We ran r2SCAN meta-GGA on ScTi2Fe3 (space group P4/mmm) and found that its density of states within about 0.2 eV of the Fermi level is 0.485 states/eV per atom.

We ran r2SCAN meta-GGA on Pt₂Ni₃Al₅ (space group P2/m, No. 10) (+2.4% uniaxial strain parallel to [001]) and found that its density of states within about 0.2 eV of the Fermi level is 0.344 states/eV per atom, its energy relative to the unstrained cell is 2.777 meV/atom and its uniaxial stress, positive in tension is 2.578 GPa.

We ran DFT-LDA on Y₃PdNiCuSi₃ (space group P6̄, No. 174) and found that its density of states within about 0.2 eV of the Fermi level is 0.327 states/eV per atom.

When Nb₃Au (space group Pm3̄n, No. 223) (-0.75% uniaxial strain parallel to [001]) is calculated with DFT (PBEsol), the density of states within about 0.2 eV of the Fermi level is 1.427 states/eV per atom, the energy relative to the unstrained cell is 1.059 meV/atom and the uniaxial stress, positive in tension is -2.414 GPa.

When PbOsF₆ (space group R3̄m, No. 166) is calculated with SCAN+rVV10 (remark: doubtful: the average over energy may be far from the value at the Fermi level itself, and can even change the other way), the density of states within about 0.2 eV of the Fermi level is 0.900 states/eV per atom.

We ran r2SCAN meta-GGA on Hf₅Ir (space group C2/m, No. 12) (in the unit cell of Ta₅Ir) and found that its density of states within about 0.2 eV of the Fermi level is 1.079 states/eV per atom, its shear modulus (Hill average) is 62.52 GPa, its Young's modulus (Hill average) is 171.5 GPa, its Poisson's ratio (Hill average) is 0.372, its longitudinal speed of sound in a polycrystal is 4.192 km/s and its transverse speed of sound in a polycrystal is 1.893 km/s.

We ran DFT-LDA on V₂B (space group I4/mcm, No. 140) (P = 10 GPa) and found that its density of states within about 0.2 eV of the Fermi level is 0.586 states/eV per atom.

We ran r2SCAN meta-GGA on Mg₃Y₃Au₂Cu (space group P6̄2m, No. 189) (biaxial ε_∥ = +2.4%, (112̄0) plane) and found that its density of states within about 0.2 eV of the Fermi level is 0.730 states/eV per atom, its energy relative to the unstrained cell is 7.555 meV/atom and its mean in-plane stress, positive in tension is 2.239 GPa.

We ran DFT (PBEsol) on CaMgZnSi₂ (space group I4̄m2, No. 119) (in the unit cell of CaAgZnSi₂) and found that its density of states within about 0.2 eV of the Fermi level is 0.316 states/eV per atom, its shear modulus (Hill average) is 40.38 GPa, its Young's modulus (Hill average) is 104.4 GPa, its elastic constant C11 is 129.0 GPa, its elastic constant C12 is 50.34 GPa and its elastic constant C13 is 61.01 GPa.

When Hf₄MnCu (space group P4/mmm, No. 123) is calculated with DFT (PBEsol), the density of states within about 0.2 eV of the Fermi level is 1.315 states/eV per atom, the spin polarisation near the Fermi level is -16.57 % and the largest spin moment on one atom is 0.292 μB.

We ran MS-B86bl on CdSnAs₂ (space group Cm, No. 8) and found that its density of states within about 0.2 eV of the Fermi level is 0.163 states/eV per atom and its mean Fermi velocity is 3.552 10⁵ m/s.

We ran DFT-LDA on CoCu₃Pt₄ (space group P4/mmm, No. 123) and found that its density of states within about 0.2 eV of the Fermi level is 0.899 states/eV per atom, its spin polarisation near the Fermi level is -22.38 % and its largest spin moment on one atom is 1.931 μB.